DFT results

the reaction CH2* + O* → CH* + OH* on Pt(111) by rev-vdW-DF2 (remark: not checked against measurements) -> ΔrE for separately adsorbed species -0.59 eV
amorphous InGaZnO4 with a surface OH concentration of 6.9 per nm², reaction O-H* + O-SiH2(NHtBu)* → (O)2SiH2* + tBuNH2 (later ligand exchange; following O-H* + SiH2(NHtBu)2 → O-SiH2(NHtBu)* + tBuNH2; the grafted Si is bonded to one O of the surface), slab model with a 1.16 nm² lateral cell by ωB97M-V//r²SCAN+rVV10 (remark: not checked against measurements; one patch of a glass that a learned potential made) -> reaction energy to infinitely separated products (best site among those sampled) 0.25 eV
bare TiN(100), reaction BH3 → BH2* + H* (dissociative adsorption), 1.16 nm² cell by RPBE//r²SCAN+rVV10 (remark: not checked against measurements) -> ΔE_rxn from the separated reactants to the product -0.52 eV
*CH3CHNHCH3 → *CH3CNHCH3 + *H over Rh(111) by rev-vdW-DF2 (remark: not checked against measurements) -> ΔrE for separately adsorbed species -0.20 eV
*CH3CH2CHCH2 → *CH3CHCHCH2 + *H over Ir(111) by rev-vdW-DF2 (remark: not checked against measurements) -> ΔrE for separately adsorbed species -0.49 eV
reaction C2H5* + O* → CH3CH* + OH* on the Co(0001) surface by RPBE//rev-vdW-DF2 (remark: not checked against measurements) -> ΔrE for separately adsorbed species 0.08 eV
splitting of CH2NH2* into CH2* and NH2* on the Al3Ta(110) surface with aluminum as the outermost layer by r²SCAN+rVV10//rev-vdW-DF2 (remark: not checked against measurements) -> ΔrE for separately adsorbed species -0.68 eV
the reaction Al(CH3CH(CH2)CH3)Br* → Al(CH3CH(CH2)CH3)* + Br* on Al-terminated Al3Ti(110) by rev-vdW-DF2 (remark: this method puts whole depositions too far uphill) -> ΔrE for separately adsorbed species 0.20 eV
Cu2O(100) with 5.6 bridging OH per nm² (a model of copper's native oxide), reaction O-H* + HfCl4 → O-HfCl3* + HCl at a full inhibitor layer of butylphosphonic acid (bound by BuPO3H2 + OH* → PC4H10O3* + H2O; 5.6 per nm²), less one molecule per cell,, 1.43 nm² cell by rev-vdW-DF2//r²SCAN+rVV10 (remark: not checked against measurements; the reference layer relaxed to a lower form) -> overall reaction energy, separated reactants to separated products 0.39 eV
hydroxylated tetragonal SrTiO3(001), SrO-ended, with 3.3 OH that bridge two Sr and 3.3 lattice OH per nm², etch step HBr(g) → Br (on 2 Sr) + H (on 1 O) (HBr splitting its H-Br bond, starting over Sr and O), periodic surface cell, 1.21 nm² in area by r²SCAN+rVV10 (remark: not checked against measurements; the surface is metastable, as it has a lower form) -> ΔE from the separated reactants to the product -2.28 eV, reaction energy ΔE for the same dissociation step (most stable product found relative to the isolated reactants, possibly bonded differently than in the equation) -2.34 eV
reaction Ti(CH3)Cl3* + SiH3* → Ti(CH3)Cl2* + SiH3Cl* on Si-terminated C49-TiSi2(021) (axes a < c < b) by RPBE//rev-vdW-DF2 (remark: this method puts whole depositions too far uphill; the surface itself rearranges) -> ΔrE for separately adsorbed species 0.55 eV
Langmuir–Hinshelwood step cyclo[C(CC)CHCHCHCHCH](a) + O(a) → cyclo[C(CC)CCHCHCHCH](a) + OH(a) over Ru(10-15) by optB88-vdW//rev-vdW-DF2 (remark: not checked against measurements) -> ΔrE for separately adsorbed species 0.43 eV
amorphous organosilicate dielectric (SiCOH) averaging 0.67 methyl groups per silicon atom (simulated as Si27C18O45H54), reaction Si-CH3 + HCl → Si-Cl + CH4 of one molecule with one Si-CH3 bond, single site chosen for a low-energy product: bond length 1.85 Å, Si under attack with 3 O and 1 C neighbors, departing C with 3 H and 1 Si neighbors and angles to the bond of 111°, 111° and 111° by rev-vdW-DF2 on r²SCAN+rVV10 geometries (remark: the same calculation in r2SCAN+rVV10 missed its lab check on reaction energies; the glass is a bond-switching model) -> net reaction energy (zero at infinitely separated molecule and glass, byproduct evolved as free gas, exothermic negative) -1.06 eV
reaction MoH2Cp2* → MoH2(cyclo[CCHCHCHCH])(Cp)* + H* on Si-terminated Mo3Si(110) by optB88-vdW//rev-vdW-DF2 (remark: this method puts whole depositions too far uphill) -> ΔrE for separately adsorbed species -1.03 eV
reaction Zn(Me-amd)* → Zn* + Me-amd* on Ni(111), Me-amd: N,N'-dimethylacetamidinate by r²SCAN+rVV10//rev-vdW-DF2 (remark: this method puts whole depositions too far uphill) -> ΔrE for separately adsorbed species -0.43 eV
SiH4* + Cl* → SiH3* + HCl* on Si-terminated tetragonal MoSi2(112) by optB88-vdW//rev-vdW-DF2 (remark: not checked against measurements) -> ΔrE for separately adsorbed species 0.73 eV